Calculated properties

Within ωB97X-D3(BJ), the product complex of the gas-phase silylation Sc(Me-amd)Cp2 + SiH4 → Sc(Me-amd)(SiH3)Cp + CpH (singlet; Me-amd: N,N'-dimethylacetamidinate) is found to have a Sc–C distance (bond broken in the reaction) of 2.98 Å, a bond order (Mayer) of the Sc–C bond broken on going from reactants to products of 0.25, a H–Si distance (bond broken in the reaction) of 3.24 Å, a bond order (Mayer) of the H–Si bond broken on going from reactants to products of 0.00, a d(Sc–Si) for the bond formed by the reaction of 2.70 Å and a MBO of the Sc–Si bond that forms in the reaction of 0.82.